compound, space group, case, functional, remark, result
SiCl adsorbed on Si-terminated tetragonal WSi2(112) precovered with 14.5 Si per nm², -, 1.24 nm² cell, r2SCAN+rVV10//rev-vdW-DF2, the same calculation in rev-vdW-DF2 missed its lab check on clean surfaces; the surface itself rearranges; the layer rearranges into a lower form than its reference; the search may have missed a lower arrangement of the layer, "reaction energy to form it from the gases SiH₄, HCl and H₂ -1.62 eV; adsorption energy penalty vs. the clean surface (positive = weaker binding) -0.46 eV"
H₂O* → OH* + H* on Mo(110) precovered with 12.5 CO/nm², -, slab area 1.12 × 10⁻¹⁴ cm² per cell, r2SCAN+rVV10//rev-vdW-DF2, the same calculation in rev-vdW-DF2 missed its lab check on clean surfaces' barriers, "energy barrier for the surface reaction from the adsorbed initial state 0.74 eV; reverse Ea relative to isolated adsorbed products 1.99 eV; transition-state energy relative to that on the clean surface, both referenced to the gas phase 0.18 eV"
"aqueous cleavage of the Si-Ge bond of Si(OH)2-Ge on an edge of a ten-atom cage cut from silicon and capped with H, as on a (100) face, with Si elsewhere (a cluster model of SiGe) by F⁻", -, "3 additional explicit water molecules, 1 M etchant, associative mechanism", ωB97M-V/SMD//B3LYP-D4, this method missed its lab check, "reactant-complex free energy at 25 °C, referenced to the free reactants 10.8 kJ mol⁻¹; relative Gibbs energy of TS1 (Si-F formation, 25 °C, separated reactants taken as zero) 34.1 kJ mol⁻¹; G(first intermediate, adduct) − G(separated reactants) at 25 °C 9.4 kJ mol⁻¹; Gibbs energy of the Si–Ge cleavage transition state (TS2) at 25 °C measured from the reactants at infinite separation 9.7 kJ mol⁻¹; Gibbs free energy of the second intermediate (bond cleaved, new group on the central atom) relative to the separated reactants at 25 °C -8.9 kJ mol⁻¹; Gibbs free energy change at 25 °C from the isolated reactants to the third transition state (transfer of hydrogen) 13.0 kJ mol⁻¹"
single As vacancy near where Al₂O₃ meets the In-terminated (001) face of InAs, -, "2.0 Å into the InAs from interface 1, the upper cation-terminated (001) face of InAs against Al2O3, at a site bonded to 4 In, Fermi level at the VBM of InAs, against grey As", DFT (r2SCAN), one site in one model; includes a wider rearrangement of the stack; the defect moves or rebonds away from this site; not checked against measurements, formation energy of the -1 charge state 2.60 eV
Al, Fm-3m, "interstitial B at the coherent twin boundary on (111), relative to its lowest site in the bulk", r2SCAN (VASP), not checked against measurements, relative energy of the site adjacent to 6 aluminum atoms at a distance of 1.2 Å from the middle of the fault -0.240 eV; relative energy of the site adjacent to 6 aluminum atoms at a distance of 3.5 Å from the middle of the fault -0.003 eV
gaseous AlMe2(iPr-amd), -, "name: (N,N'-diisopropylacetamidinato)dimethylaluminium", ωB97M-V//ωB97X-D3(BJ), not checked against measurements, vertical ionization energy 7.81 eV; adiabatic ionization energy (AIE) 7.51 eV
"InAlP₂:Si (P-4m2, 12.5% of Al sites, [Si] = 1.4×10²¹ cm⁻³)", -, "non-SOC calculation, ordered alloy host at its undoped r2SCAN lattice constants, periodic neutral impurity array", HSE06 on r2SCAN geometries, not checked against measurements, "zone-folding-corrected Fermi velocity ratio vF(doped)/vF(undoped band) 0.96; unfolded spectral weight at the Fermi level 91 %; projection of the band onto Si atoms at the Fermi surface 7.5 %; site-projected band weight at the Fermi surface (replaced atom, before doping) 2.6 %"
N_O with added H near the a-Al₂O₃/a-InGa₃Zn₂O₈ interface, -, "z = 6.3 Å into amorphous InGa₃Zn₂O₈, with z = 0 at interface 1", HISS, one site in one model; shallow levels aren't counted; the passivant doesn't stay bonded at the defect; includes a wider rearrangement of the stack; a more oxidized form may be more stable, most stable defect charge state with the Fermi energy at the amorphous InGa₃Zn₂O₈ valence-band edge 6 e; thermodynamically stable charge state for EF at the a-InGa₃Zn₂O₈ CBM 0.00 e
gaseous iPrCp, -, name: isopropylcyclopentadienyl radical, G0W0@ωB97X-D3(BJ)//ωB97X-D3(BJ), not checked against measurements, "binding energy of occupied level 7, counted from the highest, with levels of like energy grouped 12.5 eV; binding energy of occupied level 8, counted from the highest, with levels of like energy grouped 12.9 eV; binding energy of occupied level 9, counted from the highest, with levels of like energy grouped 13.1 eV; binding energy of occupied level 10, counted from the highest, with levels of like energy grouped 13.2 eV; binding energy of occupied level 11, counted from the highest, with levels of like energy grouped 13.8 eV; binding energy of occupied level 12, counted from the highest, with levels of like energy grouped 14.5 eV"
p(2×2) asymmetric-dimer reconstruction of clean Ge(100), -, "N atom (in C2H6N; bonded to 2 C, and to Ge of the surface) of the adsorbed product of the step Hf(NMe2)3* → Hf(NMe2)2* + NMe2* (earlier: Hf(NMe2)4 dissociates at its bond to NMe2), adsorption density 0.78 nm⁻²", r2SCAN ΔSCF on r2SCAN+rVV10 geometries, not checked against measurements; the product may have lower forms, "N 1s core-level shift with respect to N bound to 2 C and Hf in gas-phase Hf(NMe2)4 -0.23 eV; N 1s BE shift due to initial-state effects, relative to N with bonds to 2 C and Hf in Hf(NMe2)4 vapor 1.53 eV; electronic relaxation contribution to the nitrogen 1s core-electron binding energy shift relative to N bound to 2 C and Hf in gas-phase Hf[N(CH3)2]4 -1.76 eV"
nitrogen substituting for oxygen in amorphous gallium zinc oxide with Ga:Zn = 2:1, -, "arithmetic mean of 6 sites, each with 3 Ga and 1 Zn adjacent to the defect anion, EF at the CB edge, μ set by ½N₂ and ½O₂", hybrid DFT (HSE06), "a learned potential made the glass; not checked against measurements, and a related check on crystals missed", energy required to form the defect in charge state -1 3.18 eV
Si₂Cl₆ on a fluorinated rutile TiO₂(110) slab with 5.2 terminal and 5.2 bridging F per square nanometre, -, "coverage 0.87 per nm², reacted: split into 2 × SiFCl3 (with F from the surface, unbound), 1 Si-Si bond opened", r2SCAN+rVV10, "not checked against measurements; electrons probably enter the slab's conduction band, so it's sensitive to the cell and method; depends on the slab's thickness; the surface is metastable, as it has a lower form; other products may be lower", reactive adsorption energy relative to the gas-phase molecule (negative = exothermic) -2.70 eV
Sr-doped monoclinic Hf₀.₂₅Zr₀.₇₅O₂ (P21/c) with Sr on 6.25% of cation sites and charge-compensating vacancies on 3.12% of O sites, -, "fully relaxed, single Zr₂₃Hf₇Sr₂O₆₂ SQS", DFT-LDA, -, "mean static dielectric constant at fixed strain 18.9; lowest principal static κ at fixed strain 15.7; middle eigenvalue of the static dielectric tensor at fixed strain 20.0; ε_max^S (static, largest principal value) 21.1"
O vacancy with added H near the interface of orthorhombic Hf₀.₅Zr₀.₅O₂(100) on amorphous SiO₂, -, offset 0.3 Å from interface no. 2 toward the interior of the orthorhombic Hf₀.₅Zr₀.₅O₂, TASK, one site in one model; the passivant doesn't stay bonded at the defect; a nearby site is lower; a lower state of another sort isn't counted; includes a wider rearrangement of the stack; its depth differs with its charge; the same calculation in HSE06 missed its lab check, (+3/+1) charge transition level above the VBM of orthorhombic Hf₀.₅Zr₀.₅O₂ 2.20 eV
gaseous Te(SMe)2, -, name: bis(methanethiolato)tellurium, binary-encounter-Bethe (BEB) theory on G0W0 levels//ωB97X-D3(BJ), not checked against measurements, electron energy at the peak of the ionisation cross section 60 eV
the aqueous cleavage of the Ge-O bond of Ge(OH)3-OGe(OH)3 (a cluster model of GeO2) by acid hydrolysis with H3O⁺, -, "no further explicit waters, etchant at 1 mol/L, associative path", ωB97M-V/C-PCM//B3LYP-D4, this method missed its lab check; with so few waters the barrier may be far off, largest free energy barrier at 25 °C measured from the reactants or any preceding minimum 47.4 kJ mol⁻¹; base-10 logarithm of the per-bond Eyring rate in s⁻¹ at 25 °C and an etchant concentration of 1 mol L⁻¹ 4.5